PBEsol+DMFT run on CrRbSe2 in R3m finished: maximum long-time d-shell magnetic moment in the paramagnetic phase = 3.277 μB, largest instantaneous d-shell magnetic moment = 3.467 μB
PBEsol+DMFT run on Cu3Ti in P4/mmm finished: maximum long-time d-shell magnetic moment in the paramagnetic phase = 0.777 μB, largest instantaneous d-shell magnetic moment = 1.785 μB, effective mass enhancement = 1.455